Relaxed structures from a DFT study of these cases:
- a layer of atomic O on the Ru(10-11) surface; 10.6 O atoms/nm²
- subsurface interstitial O under the Ru(10-11) surface
- inward diffusion of O at the Ru(10-11) surface
- outward diffusion of O at the Ru(10-11) surface
- the transition state for diffusion of O into the Ru(10-11) surface

They can include metastable forms, forms that only their symmetry keeps from distorting, and reference structures, such as a clean host or a free molecule. Many lattices were held, and may come from another functional. Learned potentials proposed many of the starting structures, and made any amorphous part.

A slab (7 O and 60 Ru atoms), relaxed in rev-vdW-DF2 with the first 20 atoms held:
67
Lattice="8.3445 0 0 -2.6488 7.9129 0 0 0 24.1" pbc="T T F"
Ru 7.756 1.501 5.5
Ru 5.557 3.083 5.5
Ru 3.358 4.666 5.5
Ru 1.16 6.248 5.5
Ru -1.039 7.831 5.5
Ru 4.023 0.952 5.843
Ru 1.825 2.535 5.843
Ru -0.374 4.117 5.843
Ru 5.772 5.7 5.843
Ru 3.573 7.283 5.843
Ru 5.997 1.376 7.556
Ru 3.798 2.958 7.556
Ru 1.6 4.541 7.556
Ru -0.599 6.123 7.556
Ru 5.547 7.706 7.556
Ru 2.264 0.827 7.899
Ru 0.066 2.41 7.899
Ru 6.212 3.992 7.899
Ru 4.013 5.575 7.899
Ru 1.814 7.158 7.899
Ru 4.225 1.244 9.586
Ru 2.035 2.826 9.625
Ru -0.157 4.413 9.632
Ru 5.987 6 9.632
Ru 3.784 7.576 9.636
Ru 0.487 0.697 9.962
Ru 6.65 2.286 9.979
Ru 4.456 3.865 9.966
Ru 2.267 5.437 9.957
Ru 0.049 7.026 9.952
Ru 2.4 1.117 11.646
Ru 2.035 7.42 11.616
Ru 0.281 2.702 11.696
Ru 6.44 4.283 11.694
Ru 4.228 5.86 11.703
Ru 4.938 2.234 11.923
Ru 2.676 3.74 12.021
Ru 0.517 5.312 12.043
Ru -1.716 6.875 12.036
Ru 7.115 0.575 12.062
O 4.327 0.811 13.195
Ru 0.672 0.967 13.832
Ru 6.902 2.598 13.773
Ru 4.698 4.147 13.816
Ru 2.483 5.773 13.79
Ru 0.241 7.245 13.757
Ru 3.052 2.075 14.125
Ru 0.944 3.587 14.093
Ru -1.241 5.171 14.094
Ru 4.927 6.723 14.098
Ru 5.699 0.43 14.499
Ru 2.902 4.072 15.744
Ru -1.324 7.149 15.738
Ru 0.797 5.635 15.899
Ru 5.053 2.504 15.982
Ru 3.687 0.354 16.148
Ru 1.42 2.006 16.116
Ru 7.57 0.618 16.245
Ru -0.843 3.306 16.214
Ru 5.509 5.094 16.175
Ru 3.242 6.585 16.222
O 3.292 2.056 17.104
O -0.044 6.929 17.238
O 2.22 5.179 17.276
O 4.877 6.753 17.318
O 5.917 3.624 17.429
O -0.065 1.985 17.517
